GaIrLi2O8Ti2 in P2_12_12_1, no. 19 by r²SCAN+U => calculated band gap 2.25 eV
rubidium tantalate in R3m, no. 160, start: r²SCAN by GW (G0W0 from r²SCAN) => calculated band gap 4.24 eV
AlCu3Lu2S6 in P31m, no. 157 by HSE06 with spin-orbit coupling => calculated band gap 2.22 eV
GaHfSe3 in R-3, no. 148 by G0W0 with spin-orbit coupling => calculated band gap 1.27 eV
AgRh2Se4 in C2/m, no. 12 by r²SCAN+rVV10 => calculated band gap 0.13 eV
CaC2-type barium peroxide by r2SCAN => calculated band gap 2.71 eV
ScZr2N in P-3m1 by r2SCAN => calculated band gap 0.00 eV
L21 Fe2GaTa by r2SCAN => calculated band gap 0.00 eV
Hf4O13V2 in C2/c, no. 15 by HSE06 => calculated band gap 3.67 eV
AlGa2PdPt in P3m1, no. 156 by r2SCAN => calculated band gap 0.00 eV
MgPtAu3ScO6 in P6322 by r2SCAN => calculated band gap 1.46 eV
BiSc2SbO8 in P2 by an optimally tuned hybrid with spin-orbit coupling => calculated band gap 3.83 eV
Pd8SeZn2 in P4/mmm, no. 123 by HSE06 => calculated band gap 0.00 eV
Mg3CdS4 in Pm-3m by r2SCAN => calculated band gap 1.05 eV
F6HgSn in R-3, no. 148 by r²SCAN+rVV10 => calculated band gap 3.12 eV
titania in Fd-3m, no. 227 by HSE06 => calculated band gap 5.00 eV; vs observed: TiO2 (phase not stated): band gap 3.2 eV
tellurobismuthite (bismuth(III) telluride) by r2SCAN => calculated band gap 0.90 eV; vs observed: band gap 0.14 eV (298 K, indirect)
MgAl2ZrN4 in P-3m1 by r2SCAN => calculated band gap 1.82 eV
Mo2O11Ta2 in R-3m, no. 166 by G0W0 with spin-orbit coupling => calculated band gap 4.43 eV
Ba3O26Si4Ta6 in P-62m, no. 189 by HSE06 => calculated band gap 4.65 eV
LuNaO4Si in Pnma, no. 62 by DD-r²SCANH with spin-orbit coupling => calculated band gap 8.00 eV
Ge2O12Sr4TiZr in P3_221, no. 154 by r2SCAN => calculated band gap 3.04 eV
Ac2AlO6Sc in R-3, no. 148 by HSE06 => calculated band gap 5.77 eV
Cl18KNb6Y in R3, no. 146 by HSE06 => calculated band gap 1.57 eV
AcBi7O48Sc7Sr16Ta in P-1, no. 2 by HSE06 => calculated band gap 3.42 eV
Al5P3Te3 in P63 by HSE06 => calculated band gap 2.06 eV
Ga3LuS7Sr in P31c, no. 159 by HSE06 => calculated band gap 3.37 eV
GeO8Ti3 in P-4m2, no. 115 by an optimally tuned hybrid with spin-orbit coupling => calculated band gap 3.98 eV
As2Mg2Se2Sr3 in R-3m, no. 166 by HSE06 => calculated band gap 2.15 eV
CaGe(BO3)2 in R-3 by HSE06 => calculated band gap 6.73 eV
Nb5S12Zn in P2/c, no. 13 by HSE06 => calculated band gap 0.47 eV
MnNb3O6 in P6_322, no. 182 by r2SCAN => calculated band gap 0.00 eV